First-principles data

Within PBEsol0, Sr6CN2Te [P4/mmm] is found to have a calculated E_gap of 1.30 eV. Within PET-OMat-S (machine-learned potential), CoZnO2 [P3m1] (-2.4% biaxial strain in the (0001) plane) is found to have an elastic strain energy of 9.085 meV/atom and a direction-averaged in-plane stress σ_ip (positive for tension) of -4.684 GPa. Within WC, theta-TaN [P-6m2] (at 3 GPa) is found to have a calculated E_gap of 0.00 eV. Measurements on TaN (ε, hexagonal B35) at ambient pressure find a band gap of 0 eV (a metal, no gap). Al7As2N2P3 [Imm2] was studied in PET-OMat-S (machine-learned potential), where its cell volume per atom equals 17.9 A^3/atom. NSn3Tl [Pm-3m] was studied in PBE, where its cell volume per atom equals 23.6 A^3/atom. Within r2SCAN, BaO6PbZr2 [Amm2] is found to have an a of 8.362 Å, a unit-cell parameter b of 5.914 Å, a length of lattice vector c of 5.981 Å, a calculated density of 6.994 g/cm3 and a ⟨d_NN⟩ of 2.171 Å. Within r2SCAN, AlIn3N7Sc3 [Cm] ((001) plane strained biaxially by +3%) is found to have an a of 14.36 Å, a unit-cell parameter b of 3.293 Å, a length of lattice vector c of 7.763 Å, a calculated density of 5.928 g/cm3, a ⟨d_NN⟩ of 2.227 Å and a shortest Al–X distance (X in the first shell) of 2.092 Å. Within PBEsol, CuGaNi4Se8 [F-43m] ((110) biaxial strain, ε_∥ = +1.5%, ε_⊥ = 0) is found to have an electronic density of states near the Fermi level (within about 0.4 eV) of 0.592 states/eV per atom and an elastic strain energy of 4.561 meV/atom. Within PBEsol, Cd4CuGaO6 [P2/m] is found to have a cell volume per atom of 12.1 A^3/atom. HfSe2 [I-42d] was studied in PBE0@PBE, where its calculated E_gap equals 3.68 eV. Experiment gives HfSe2 (CdI2 type, P-3m1) a band gap of 1.13 eV (indirect, optical absorption). hcp Pt ((0001) biaxial strain, ε_∥ = +4.5%, ε_⊥ = 0) was studied in PBEsol, where its ⟨d_NN⟩ equals 2.850 Å, its shortest Pt–X distance (X in the first shell) equals 2.850 Å and its maximum distance from Pt to its first-shell neighbors equals 2.866 Å. CaMg2N2 [P-3m1] was studied in PBE, where its Voigt–Reuss–Hill shear modulus equals 73.12 GPa, its modulus of elasticity (Hill average) equals 176.8 GPa, its elastic stiffness constant C11 equals 212.1 GPa, its elastic stiffness constant C12 equals 60.12 GPa and its elastic stiffness constant C13 equals 51.67 GPa. Within PBE+U, F10KMn2Rb [Pmc2_1] is found to have an a of 5.423 Å, a unit-cell parameter b of 7.814 Å and a length of lattice vector c of 10.58 Å. Within PBE, Cs6OBr4 [R-3c] is found to have a cell volume per atom of 45.6 A^3/atom. CrF2 [P2_1/c] (uniaxial strain ∥ [100]: +0.75%) was studied in LAK, where its magnetization M equals 1.33 μB/atom. CoNiRuSi6 [Imm2] was studied in PBEsol, where its cell volume per atom equals 13.4 A^3/atom.